Calculated properties

Compound; Space group; System; Functional; Remark; Result
Ge₆SSeTe₄; P1; -; DFT (PBEsol); -; "computed widest gap in the density of states around EF 0.317 eV; computed electronic gap between occupied and empty levels 0.317 eV"
Pt₄Pd₅In₄; P-1; Al incorporated on the In sublattice, 1/8 substitution; r2SCAN meta-GGA; -; DOS near EF (about ±0.4 eV) 0.396 states/eV per atom
CuAl₅; P-6m2; neutral vacant Al site (site 3 of 3), in the copper-rich limit, using a cell of 24 atoms; DFT (PBEsol); -; defect formation enthalpy ΔHf 0.77 eV
Hf₂Ni₂GaBi; I-42d; -; SevenNet-l3i5 (machine-learned potential); -; volume per atom 18.9 Å3/atom
Nb₂IrRh; P4/mmm; -; DFT (PBEsol); -; enthalpy of formation -0.49 eV per atom
ScZr₂Au₆; C2/m; (100) surface plane, 6.5 Å thin film; MACE-MPA-0 (machine-learned potential); -; surface formation energy 1.58 J m⁻²
CaBiS₂Br; C2/m; (010) surface plane, 4.0 Å thin film; DFT (PBEsol); -; ionization potential 6.32 eV
Ni₅Co₃Cu₃; Cm; -; MACE-MPA-0 (machine-learned potential); -; "transverse elastic wave velocity in the polycrystal 3.143 km s⁻¹; ΘD (elastic) 466.4 K"
HfPtSi; Pnma; Bi incorporated on the Hf sublattice, 1/8 substitution; HSE06 hybrid DFT; -; energy of substitution 4.86 eV
LaYS₂; R-3m; -; rev-vdW-DF2; -; "DOS near EF (about ±0.2 eV) 0.529 states/eV per atom; ⟨vF⟩ 6.139 10⁵ m/s"
V₃Mo₅N₈; P-3m1; Cl incorporated on the N sublattice (next to 3 Mo and 3 V), 1/16 substitution; r2SCAN meta-GGA; -; "unit-cell parameter a 5.718 Å; unit cell dimension c 5.551 Å; ⟨d⟩ from the doped site to its 6 NNs 2.385 Å; atomic volume change ΔΩ/Ω0 3.841 %"
ReFeP; Pnma; (010) surface, 3.7 Å film; DFT (PBEsol); -; surface formation energy 2.76 J m⁻²
MgHfPd₂; P6₃/mmc; Au incorporated on the Pd sublattice, 1/16 substitution; PET-MAD-S 1.6 (machine-learned potential); -; energy of substitution 0.14 eV
Zn₂In₃AlO₈; R-3m; Cd incorporated on the In sublattice, 1/6 substitution; r2SCAN meta-GGA; -; "computed widest gap in the density of states around EF 1.754 eV; computed electronic gap between occupied and empty levels 0.000 eV"
NbWCl₈; C2; -; PET-MAD-S 1.6 (machine-learned potential); doubtful: it includes the strain energy of another functional's geometry; mixing energy relative to WCl₄ and NbCl₄ in the C2/m structure 9.364 meV/atom
MnCoO4; C2/m; sheet, 1 layer; r²SCAN+D3(BJ); -; "mean nearest-neighbour (NN) spacing 1.873 Å; thickness between the outermost atoms 1.898 Å; unit-cell parameter a 2.833 Å; lattice parameter b 4.861 Å"